Computed values

## Fm-3m Ca(111) on C2/m ZnV2O6(201)
r²SCAN+rVV10 results
closest atomic contact across the interface: 2.11 Å
interface dipole (ID): -3.03 eV

## cubic GeTe(100)/cubic GaN(110)
r²SCAN+rVV10 results
work of separation: 1.13 J/m2
closest atomic contact across the interface: 1.92 Å
interface dipole (ID): -0.23 eV

## GaP(100) deposited on cubic PbTiO3(100)
r²SCAN+rVV10 with HSE06 band edges results
valence band offset (film relative to the substrate): 1.48 eV
conduction band offset (film relative to the substrate): 0.98 eV

## ZrOs2 on GaN(000-1)
r²SCAN results
specific interface energy γi: -0.62 J/m2

## Pm-3m BaNbO3(110) on Pnma SrY2O4(001)
r²SCAN+rVV10 results
closest atomic contact across the interface: 2.05 Å
interface dipole (ID): 0.82 eV

## interfacial Al occupying the Ga site at the Pd(001)/GaAs(001) contact, incorporated dose: 1.56x10^14 at/cm2
HSE results
remark: a coarse k-mesh; an idealized interface; the same calculation in r2SCAN failed its lab check on Si and Ge
change in electron barrier height upon doping: 0.00 eV

## Zr2Ni on AlGaN2(0001)
r²SCAN with HSE06 band edges results
remark: this method failed its lab check
n-type Schottky barrier height: 0.54 eV
p-type Schottky barrier height: 3.65 eV

## Cr(110)–YPO4(100) interface
r²SCAN+rVV10 with HSE06 band edges results
n-type Schottky barrier height: 3.31 eV

## Fm-3m Pd(111) on C2/c CaGa4O7(100)
r²SCAN+rVV10 results
closest atomic contact across the interface: 2.06 Å
interface dipole (ID): -0.46 eV

## crystalline Zr3VN4 on amorphous ZrO2
r²SCAN with HSE06 band edges results
remark: a learned potential made the glass; doubtful
p-type Schottky barrier height: 4.238 eV

## P in place of Si at the interface of NiSi(101) on Si(111), 0.97×10¹⁴ per cm²
r²SCAN results
remark: an idealized interface; this method failed its lab check
dopant segregation energy (interface minus Si bulk): -1.34 eV
segregation energy from bulk NiSi: -1.21 eV
change in electron barrier height upon doping: -0.01 eV

## AlGa3N4(010) [wurtzite (11-20)] deposited on Y3TaO7(010)
r²SCAN+rVV10 with HSE06 band edges results
valence band offset (film relative to the substrate): 0.33 eV
conduction band offset (film relative to the substrate): -1.00 eV